{"formula": "a-InGaZnO (In:Ga:Zn = 3:1:2)", "case": "In atom (bonded to 5 O at 2.08 to 2.23 Å) (the lower in coupling of 2 such), defect-free, melt-quenched sample 1", "xc": "r²SCAN with semicore states", "remark": "such values missed their lab check, which had only other elements; a learned potential made the glass", "quadrupole coupling C_Q of ¹¹⁵In [MHz]": -140}
{"formula": "an intermediate of the gas-phase ligand exchange WO2Cl2 + AlI3 → WO2ClI + AlClI2", "case": "singlet, with both the old and the new bonds", "xc": "PBE0-D3(BJ)//ωB97X-D3(BJ)", "remark": "not checked against measurements", "enthalpy at 298 K relative to the separated reactants [kJ/mol]": -48.9}
{"formula": "amorphous InGaZnO4 (a-InGaZnO4)", "case": "O atom (bonded to 2 In and 1 Zn at 1.95 to 2.08 Å), defect-free, melt-quenched sample 7", "xc": "DFT-r2SCAN", "remark": "such values missed their lab check; a learned potential made the glass", "quadrupole coupling C_Q of ¹⁷O [MHz]": 4.74, "field-gradient asymmetry η": 0.67}
{"formula": "uncovered Co(0001) surface", "case": "reaction MoCl5 → MoCl4* + Cl* (dissociative adsorption), A = 0.84 nm² per surface cell", "xc": "RPBE//r²SCAN+rVV10", "remark": "r2SCAN+rVV10 missed its lab check on barriers; a higher saddle may lie on the way; a lower path may exist; its electronic state is in doubt; the saddle covers only a later part of the step; the saddle may be that of another motion", "activation barrier (from the start of the path) [eV]": -0.12, "transition-state energy (relative to the separated reactants) [eV]": -1.86, "reverse barrier [eV]": 0.22, "overall barrier (largest rise from any state to a later one) [eV]": 0.00}
{"formula": "RuAl", "sg": "Pm-3m, #221", "case": "tensile loading in the [111] direction, uniaxial stress state", "xc": "DFT-r2SCAN", "remark": "run without spin, though a magnetic state lies lower at the highest stress; past the first instability in r2SCAN", "strain energy (at 30% tensile strain) [meV/atom]": 458.3}
{"formula": "OH-terminated amorphous Al2O3 (7.2 OH nm⁻²)", "case": "reaction phenol → OPh* + H* (by O-H scission), supercell area 1.11 nm², p_gas = 10 Pa", "xc": "transition-state theory on rev-vdW-DF2//r²SCAN+rVV10", "remark": "this method missed its lab check on sticking probabilities; a lower path may exist; includes a surface proton's move; one patch of a glass that a learned potential made; the product can fall back, so it assumes a further step that takes 1 s; the slab has a lower form; with estimated vibrations", "log10 of the net rate per site in s⁻¹, ignoring competing reactions (150 °C)": -1.5, "log10 of the net rate per site in s⁻¹, ignoring competing reactions (250 °C)": -3.9, "log10 of the net rate per site in s⁻¹, ignoring competing reactions (350 °C)": -5.6, "log10 of the net rate per site in s⁻¹, ignoring competing reactions (450 °C)": -6.8}
{"formula": "reaction Ti(N(CH3)2)3(Cp)* + H* → Ti(N(CH3)2)3* + CpH* on Si-terminated C54-TiSi2(111)", "xc": "rev-vdW-DF2", "remark": "the saddle is only one stage's, and another may be higher; DFT didn't follow the whole path", "Ti-C distance in the transition state (breaking bond) [Å]": 2.25, "C-H distance in the transition state (forming bond) [Å]": 1.52, "magnitude of the transition state's imaginary frequency (rigid slab) [cm-1]": 1106, "net Bader charge on the adsorbate in the transition state [e]": -0.32, "zero-point correction to the forward barrier [eV]": -0.17}
{"formula": "polar orthorhombic (Pca21) ZrO2 with Ce on 12.5% of the cation sites, with the dopants filling adjacent cation planes in turn, normal to the polar phase's b axis", "case": "stress-free, Zr28Ce4O64 cell, single domain, axis 1 the long one and 3 along the polarization as counted from fluorite", "xc": "DFT-HSE06", "remark": "not checked against measurements", "piezoelectric constant d33 [pm/V]": -2.3, "piezoelectric constant d31 [pm/V]": -4.0, "piezoelectric constant d32 [pm/V]": -2.0, "piezoelectric constant d15 [pm/V]": -3.8, "piezoelectric constant d24 [pm/V]": 8.3, "piezoelectric constant d33,f of a clamped film (along c) [pm/V]": -4.03}
{"formula": "3-atom molybdenum cluster adsorbed on the α-cristobalite SiO2(101) surface bearing 2.4 trimethylsiloxy and 2.4 OH groups per nm²", "case": "best structure from the search, no reaction with the substrate", "xc": "r²SCAN+rVV10", "remark": "this method missed its lab check; an atom lies within the surface; may include a change of the surface itself; rests on an intact structure that is metastable against reacting with the surface", "binding energy per atom against isolated adatoms (positive if bound) [eV]": 1.47, "energy to detach one atom as an isolated adatom [eV]": 1.76}
{"formula": "wurtzite GaN", "case": "silver substituting for gallium, total magnetic moment 2 μB for q = 0 and 1 μB for q = -1", "xc": "DFT-r2SCAN", "remark": "from an extrapolated curve; such barriers missed their lab check, and real ones can be far lower", "classical capture barrier from the configuration-coordinate curves (electron capture at charge 0) [eV]": 0.81, "classical capture barrier from the configuration-coordinate curves (hole capture at charge -1) [eV]": 0.26}
{"formula": "gas-phase reaction Ru(iPr-fmd)2 → Ru(iPr-fmd) + iPr-fmd", "case": "iPr-fmd: N,N'-diisopropylformamidinato", "xc": "r²SCAN-D4//PBE0-D3(BJ)", "remark": "not checked against measurements; a ground state's spin is unsure", "bond dissociation enthalpy at 298 K [kJ/mol]": 426.8}
{"formula": "zincblende AlN with 25% Y cation substitution", "case": "fully relaxed, single Al36Y12N48 SQS", "xc": "r²SCAN+rVV10", "volume per cation site [Å³]": 24.02}
{"formula": "the gas-phase dissociative ionization e⁻ + BiI → Bi⁺ + I + 2 e⁻", "xc": "r²SCAN-D4//ωB97X-D3(BJ)", "remark": "not checked against measurements; an atom's spin-orbit lowering may be too small", "thermochemical threshold energy at 0 K [eV]": 9.68}
{"formula": "interstitial Ni in amorphous Al2O3", "case": "averaged over the lowest-energy site in each cell", "xc": "HSE06 on r²SCAN geometries", "remark": "not checked against measurements; a learned potential made the glass; charge or spin leaves the guest in some cells", "transition level above valence band (+3/+2) [eV]": 0.11}
{"formula": "the aqueous cleavage of the Si-Br bond of Si(SiH3)3-Br (a cluster model of silicon after a halogen's etch) by water", "case": "3 further explicit waters, in pure water, associative path", "xc": "DLPNO-CCSD(T)/CBS//B3LYP-D4 plus ωB97M-V/SMD solvation", "remark": "this method missed its lab check; the change with temperature is unreliable; rough, as its top isn't a saddle", "log10 of the Eyring rate per bond in s⁻¹ (80 °C, in pure water)": 6.8, "log10 of the Eyring rate per bond in s⁻¹ (160 °C, in pure water)": 6.3}
{"formula": "Cu", "sg": "Fm-3m, #225", "case": "free-standing [100] NW (diameter 0.45 nm), 5 atoms per unit cell", "xc": "DFT-r2SCAN", "density of states at the Fermi level [states/(eV atom)]": 0.242}
{"formula": "OH-terminated amorphous HfO2 (6.7 OH nm⁻²)", "case": "reaction O-[C4H12NSi]* + Hf(NEtMe)4 → O-Hf(NEtMe)3* + [C4H12NSi]NEtMe (Hf(NEtMe)4 = tetrakis(ethylmethylamido)hafnium) at a full inhibitor layer of bis(dimethylamino)dimethylsilane (bound by SiMe2(NMe2)2 + H* → SiC4H12N* + C2H7N; 1.7 per nm²), A = 1.19 nm² per cell", "xc": "r²SCAN+rVV10", "remark": "not checked against measurements; one patch of a glass that a learned potential made; other bonds change too", "reaction energy (from the separated reactants to the adsorbed products) [eV]": 0.13, "reaction energy (from the separated reactants to the separated products) [eV]": -0.50}
{"formula": "shorted ferroelectric capacitor with P4mm KNbO3(001) meeting the terminal Ni plane of NiAl(001) at both interfaces", "case": "abrupt interfaces, CsCl-type NiAl strained to match a single-domain, NbO2-terminated film of 17 cation planes", "xc": "PBEsol with a finer k-mesh on r²SCAN+rVV10 geometries", "remark": "the same calculation in HSE06 missed its lab check; sensitive to the k-mesh; carriers spilled into the film in r2SCAN+rVV10, so barriers and fields reflect a pinned band edge, not the interface", "electron barrier (interface that the polarization points away from) [eV]": -0.01, "electron barrier (interface that the polarization points toward) [eV]": -0.34, "hole barrier (interface that the polarization points away from) [eV]": 1.56, "hole barrier (interface that the polarization points toward) [eV]": 1.89}
{"formula": "dissociation of adsorbed SiCl2CH3 into adsorbed CH3 and SiCl2 on the Si-terminated NbSi2(10-12) surface", "xc": "r²SCAN+rVV10//rev-vdW-DF2", "remark": "not checked against measurements", "reaction energy (each species adsorbed separately) [eV]": -0.06}
{"formula": "Al substituting for Ga together with added F near the amorphous SiO2/amorphous InGaZnO4 interface (structural model 2)", "case": "z = 4.1 Å into amorphous InGaZnO4, with z = 0 at interface 1", "xc": "DFT-r2SCAN", "remark": "one site in one model; the glass itself may hold the carrier; includes a wider rearrangement of the stack; the same calculation in HSE06 missed its lab check", "transition level above valence band of amorphous InGaZnO4 (+1/-1) [eV]": 0.20}
{"formula": "gas-phase reaction GeCl3(acac) → GeCl2(acac) + Cl", "case": "acac: acetylacetonato", "xc": "a collision-limit estimate on ωB97M-V//PBE0-D3(BJ)", "remark": "not checked against measurements", "log10 of an upper bound on the high-pressure rate constant in s⁻¹ (200 °C)": -19.8, "log10 of an upper bound on the high-pressure rate constant in s⁻¹ (300 °C)": -13.4, "log10 of an upper bound on the high-pressure rate constant in s⁻¹ (400 °C)": -8.9}
{"formula": "a-InGaZnO (In:Ga:Zn = 2:1:2)", "case": "Zn atom (bonded to 3 O; to 4 O without the defect; 2.40 Å from the defect) at interstitial H (charge -1; as a hydroxyl; nearest metals Zn at 2.3 Å, Zn at 2.4 Å, In at 2.5 Å, In at 2.7 Å and In at 3.3 Å)", "xc": "LAK on r²SCAN geometries", "remark": "such values missed their lab check; a learned potential made the glass; metals trap two of the electrons, and in HSE06 such forms are almost never as stable as charge +1; includes a lasting rearrangement of the glass", "quadrupole coupling C_Q of ⁶⁷Zn [MHz]": 56.1}
{"formula": "an isolated pair of neutral Li and K atoms", "case": "lowest electronic state found, head-on collision, by centre-of-mass energy", "xc": "scalar-relativistic ωB97M-V", "remark": "not checked against measurements", "distance of closest approach (at 1 eV) [Å]": 1.990, "distance of closest approach (at 3 eV) [Å]": 1.625, "distance of closest approach (at 10 eV) [Å]": 1.257, "distance of closest approach (at 30 eV) [Å]": 0.964, "distance of closest approach (at 100 eV) [Å]": 0.639, "distance of closest approach (at 300 eV) [Å]": 0.4177}
{"formula": "gaseous Si(NMe2)3(OMe)", "case": "name: tris(dimethylamino)(methoxy)silane", "xc": "binary-encounter-Bethe (BEB) theory on Hartree-Fock orbitals with an ωB97M-V threshold", "remark": "not checked against measurements", "total electron-impact ionization cross section at 8 eV [Å²]": 0.0121, "total electron-impact ionization cross section at 10 eV [Å²]": 0.465, "total electron-impact ionization cross section at 12 eV [Å²]": 1.32, "total electron-impact ionization cross section at 15 eV [Å²]": 3.35, "total electron-impact ionization cross section at 20 eV [Å²]": 9.29, "total electron-impact ionization cross section at 30 eV [Å²]": 18.9}
{"formula": "hydrogenated amorphous silicon, with 10% H (modelled as H12Si108)", "case": "reaction Si-Si + H2O → Si-OH + H-Si of one molecule with one Si-Si bond, at one 2.45 Å bond picked for a low transition state, with the attacked Si bonded to 1 H and 3 Si, and the leaving Si to 4 Si at angles of 109°, 119° and 122° to the bond", "xc": "transition-state theory on r²SCAN+rVV10", "remark": "not checked against measurements; a learned potential made the glass; no tunnelling or back reaction", "log10 of the prefactor in s⁻¹ (including the zero-point term, 25 °C)": 11.3, "log10 of the rate constant in s⁻¹ (once the molecule is beside the bond, 400 °C)": 2.3, "log10 of the prefactor in s⁻¹ (including the zero-point term, 400 °C)": 10.6, "log10 of the rate constant in s⁻¹ (once the molecule is beside the bond, 900 °C)": 5.5, "log10 of the prefactor in s⁻¹ (including the zero-point term, 900 °C)": 10.3}
{"formula": "amorphous GaZnO_x (Ga/Zn = 1/5)", "case": "Zn atom (neighbours O at 1.90, 1.96, 2.01 and 2.10 Å; nearest metal Ga at 2.95 Å; 2.63 Å from the defect) at interstitial H (charge +1; as a hydroxyl; nearest metals Zn at 2.4 Å, Zn at 2.6 Å, Zn at 2.6 Å, Zn at 3.0 Å and Ga at 3.0 Å)", "xc": "r²SCAN ΔSCF", "remark": "not checked against measurements; a learned potential made the glass; without the cell's charged background, about 0.2 eV higher per unit of positive charge", "core-level Zn 2p binding-energy shift (relative to its element's mean in the defect-free film) [eV]": 0.07}
{"formula": "C", "sg": "Fd-3m", "case": "interstitial C next to interstitial C, charge +1, C2h symmetry", "xc": "RPBE at r²SCAN's lattice", "remark": "the defect has a further local mode, which wasn't calculated", "mean distance from C to 3 C neighbours (for the other of the defect's two C) [Å]": 1.339, "mean distance from C to 3 C neighbours (for one of the defect's two C) [Å]": 1.339}
{"formula": "near-interface O vacancy in Si4O5N2/Si(001)", "case": "0.3 Å into the amorphous Si4O5N2 from interface 1, total charge 0, reaction: Si-Si + NH3 → Si-NH2 + H-Si", "xc": "RPBE + transition-state theory with a kT/h prefactor", "remark": "one path at one site in one model; an end point may not be fully relaxed; more than one step, with one saddle converged; not checked against measurements", "log10 of the zero-point-corrected forward rate per second (at 125 °C)": -10.7, "log10 of the zero-point-corrected forward rate per second (at 400 °C)": -0.8, "log10 of the zero-point-corrected reverse rate per second (at 125 °C)": -16.7, "log10 of the zero-point-corrected reverse rate per second (at 400 °C)": -4.3}
{"formula": "isolated system of one neutral sodium atom and one neutral argon atom", "case": "lowest state found, E(AB) − E(A) − E(B)", "xc": "scalar-relativistic PBE0", "remark": "not checked against measurements", "interaction energy (1.5 Å apart) [eV]": 10.29, "interaction energy (1.6 Å apart) [eV]": 7.046, "interaction energy (1.8 Å apart) [eV]": 3.299, "interaction energy (2 Å apart) [eV]": 1.576, "interaction energy (2.2 Å apart) [eV]": 0.790, "interaction energy (2.4 Å apart) [eV]": 0.425}
{"formula": "electron-impact cracking of MoHCl gas to MoCl⁺ + H + 2e⁻", "xc": "r²SCAN-D4//ωB97X-D3(BJ)", "remark": "not checked against measurements", "thermochemical threshold energy at 0 K [eV]": 10.75}
{"formula": "gas-phase reaction Hf(NHMe)4 → HfH(NHMe)3 + HN=CH2", "xc": "transition-state theory on r²SCAN-D4//PBE0-D3(BJ)", "remark": "not checked against measurements; the saddle lies below the separated products", "log10 of the high-pressure rate constant in s⁻¹ (200 °C)": -6.6, "log10 of the high-pressure rate constant in s⁻¹ (300 °C)": -3.3, "log10 of the high-pressure rate constant in s⁻¹ (400 °C)": -0.9}
{"formula": "gas-phase dissociative ionization e⁻ + AlH3(thf) → AlH3⁺ + THF + 2 e⁻", "case": "thf: tetrahydrofuran", "xc": "ωB97M-V//ωB97X-D3(BJ)", "remark": "not checked against measurements", "thermochemical threshold energy at 0 K [eV]": 11.43}